HfO2, recoiling O atom, monoclinic baddeleyite structure, axes a < b < c, β = 99°, bonded to 3 Hf, 192-atom cell at 0 K, kicked about 3° off [001], 69° from pointing at a bonded neighbour, on a line that passes 1.0 Å from the O atom 2.6 Å ahead, one trajectory after a recoil of 24.8 eV by r2SCAN molecular dynamics (remark: may be off, as a trajectory didn't conserve energy well) => potential energy over the perfect crystal's (at 2.6 fs) 0.95 eV, potential energy over the perfect crystal's (at 3.91 fs) 1.92 eV, potential energy over the perfect crystal's (at 5.9 fs) 3.85 eV, potential energy over the perfect crystal's (at 8.67 fs) 6.87 eV, potential energy over the perfect crystal's (at 12.44 fs) 9.24 eV, potential energy over the perfect crystal's (at 18.43 fs) 15.47 eV